{"formula": "Al2NaAgTe4", "sg": "I-4", "xc": "PET-OMat-S (machine-learned potential)", "frequency of the lowest Γ-point optical mode (negative values denote imaginary frequencies) [1/cm]": 27.80}
{"formula": "AlMo3C2 MAX phase", "case": "keeping the Mo3GaC2 lattice", "xc": "DFT-PBEsol", "DOS within ~0.4 eV of E_F [states/eV per atom]": 0.694, "G_Hill [GPa]": 117.0, "VRH-averaged elastic modulus E [GPa]": 301.9, "C11 [GPa]": 380.5, "C12 [GPa]": 165.9, "C13 [GPa]": 170.1}
{"formula": "SnMg2Si2O8", "sg": "C2/m", "xc": "DFT-PBEsol", "formation enthalpy [eV per atom]": -2.53}
{"formula": "antiperovskite SnSr3O", "case": "+3% [110]/[001] shear strain", "xc": "hybrid DFT (HSE06)", "calculated smallest valence-to-conduction band gap at the same k-point [eV]": 0.207, "total energy per atom referenced to zero strain [meV atom⁻¹]": 3.267, "shear stress [GPa]": 1.285}
{"formula": "GdCu2", "sg": "Imma", "case": "+3% biaxial strain in the (001) plane", "xc": "SevenNet-l3i5 (machine-learned potential)", "cell volume per atom [A^3/atom]": 18.8}
{"formula": "Sn4AlLi3La2", "sg": "P-4m2", "xc": "DFT (r2SCAN)", "cell volume per atom [A^3/atom]": 23.4}
{"formula": "TaTiV2Pd12", "sg": "I4/mmm", "xc": "MACE-MPA-0 (machine-learned potential)", "bulk modulus B [GPa]": 187}
{"formula": "NiTe2O6F2", "sg": "P-3", "xc": "rev-vdW-DF2", "maximum atom-resolved spin moment [Bohr magnetons]": 1.467}